First-principles data

Within rev-vdW-DF2, Br5 Cl1 Hf1 Zr1 (space group Cm) is found to have an average distance from Cl to its 2 nearest neighbors of 2.543 Å and an average distance from Br to its 2 nearest neighbors of 2.684 Å.

Within r2SCAN meta-GGA, an As$_{Sb}$ center in copper manganese antimonide (space group F-43m) (1/8 substitution) (remark: not the ground state) is found to have a density of states within about 0.4 eV of the Fermi energy of 0.305 states/eV per atom, an electron spin polarization in an energy window around E$_F$ of -3.61 %, a cell spin magnetic moment of 37.79 μB and a largest local magnetic moment (spin contribution) of 4.284 μB.

A Sb$_{Se}$ center (next to 3 Mo) in Mo1 S2 Se2 Ta1 (space group P3m1) (1/8 substitution) was studied in SCAN (remark: doubtful), where its density of states within about 0.4 eV of the Fermi energy equals 0.506 states/eV per atom.

The (10-10) surface of Hf5ZrN6 (space group P-62m) (14.2 Å film) was studied in PET-MAD-S 1.6 (machine-learned potential), where its surface energy σ equals 2.80 J m-2.

Within GGA-PBE, Hf1 O3 Zn1 (space group R3c) is found to have an enthalpy of formation of -2.68 eV per atom.

Within GGA-PBE, CsCl-type cesium bromide(1 1 0) (15.0 Å thin film) (remark: doubtful: it includes the strain energy of another functional's geometry) is found to have a surface energy σ of 0.11 J m-2.

Al2 As1 Ga2 P3(0 1 0) (space group Cm) (5.9 Å thin film) was studied in HSE06@PBE, where its calculated E$_g$ (direct) equals 1.776 eV.

ordered AlAs$_{0.5}$Sb$_{0.5}$ (space group Cm) was studied in GGA-PBEsol, where its calculated energy gap equals 0.56 eV.

Within MACE-MPA-0 (machine-learned potential), a Cu$_{Co}$ center in Cl4 Co1 Li2 (space group Cmmm) (1/4 substitution) is found to have a ΔE$_{sub}$ of 0.21 eV.

Within DFT-LDA, perovskite magnesium metagermanate(0 0 1) (7.4 Å thin film) is found to have a VBM depth below vacuum of 6.91 eV.

Within PBEsol+D3(BJ), a two-dimensional crystal of Ga1 In1 Se1 Te1 (space group R3m) (3 layers thick) (remark: doubtful: the gap is so narrow that the bands may be crossed or inverted) is found to have a calculated energy gap of 0.11 eV.

Within RPBE, a (0001)-oriented surface of low quartz (silica) (5.5 Å thin film) (remark: doubtful: it includes the strain energy of another functional's geometry) is found to have a surface energy σ of 2.06 J m-2. When SiO2 (quartz, P3121) is measured, the mean surface energy is 0.78 J/m² (powder).